{"formula": "InAu₂Sb", "sg": "P6̄m2", "xc": "SevenNet-0 (machine-learned potential)", "mean atomic volume [Å³/atom]": 23.8}
{"formula": "WTiO4", "sg": "Pmmm", "xc": "PET-OMAD-S (machine-learned potential)", "lowest optical phonon frequency at Γ (imaginary shown as negative) [cm-1]": -76.53}
{"formula": "InGa₄AlN₆", "sg": "P3m1", "xc": "PBE", "mean atomic volume [Å³/atom]": 12.3}
{"formula": "SbI₃ (antimony triiodide)", "case": "two-dimensional crystal, -0.8% biaxial strain in its plane", "xc": "GLLB-SC", "theoretical VBM–CBM gap [eV]": 3.49}
{"formula": "Ti₂HfCN₂", "sg": "P3m1", "xc": "PET-OMAD-S (machine-learned potential)", "bulk modulus K [GPa]": 249}
{"formula": "SbBNAs", "sg": "R3m", "xc": "LDA", "remark": "doubtful", "DOS near EF (about ±0.2 eV) [states/eV per atom]": 0.277, "Fermi-surface average of vF [10⁵ m/s]": 10.16}
{"formula": "rhombohedral antimony", "case": "-2.25% biaxial strain in the (10-10) plane", "xc": "r2SCAN", "remark": "doubtful: the k-mesh, or the interpolation on it, may be too coarse", "DOS near EF (about ±0.2 eV) [states/eV per atom]": 0.101}
{"formula": "Sn7Si5", "sg": "P3m1", "case": "-2.4% uniaxial strain along [11-20]", "xc": "PBEsol", "remark": "doubtful: the k-mesh, or the interpolation on it, may be too coarse", "DOS near EF (about ±0.4 eV) [states/eV per atom]": 0.212}